Crystal & Symmetry & Case & Functional & Remark & Density of states within about 0.2 eV of the Fermi energy [states/eV per atom] \\
\hline
Pd7Ga3 intermetallic & C2/m & (001) plane strained biaxially by -3%, remaining dimensions unchanged & GGA-PBE & doubtful: the average over energy may be far from the value at the Fermi level itself, and can even change the other way & 0.284 \\
Sr2ZrTaO6 (strontium zirconium tantalum oxide) & P4/mmm & cell parameters taken from Ba2ZrTaO6 & AM05 & - & 0.196 \\